Simulation summary

Compound	Space group	System	Method	Remark	Result
cubic OsAl	Pm-3m, cubic	free-standing 1.05 nm thick (100) film, 7 atomic layers, both faces Al-terminated	PBEsol + non-self-consistent spin-orbit coupling on rescaled r2SCAN geometries	-	density of states at the Fermi level 0.596 states/(eV atom)
cubic IrAl	Pm-3m, cubic	randomly placed Si atoms on Al sites, 6.1 per 100 lattice sites, or 12% of the Al sites	PBEsol	a cell changed shape, which a film might not allow	density of states at the Fermi level 0.29 states/(eV atom)
cubic Rh	Fm-3m, cubic	free-standing 3.08 nm thick (111) film, 14 atomic layers, with 8 H atoms/nm² adsorbed in an ordered layer on the top face	r2SCAN	magnetic here, unlike the bulk, perhaps spuriously; functionals differ widely on its moments	density of states at the Fermi energy per conductor atom 1.31 states/(eV atom)
cubic W	Im-3m, cubic	randomly placed Sn atoms on W sites, 6.0 per 100 lattice sites	PBEsol	-	density of states at the Fermi level 0.41 states/(eV atom)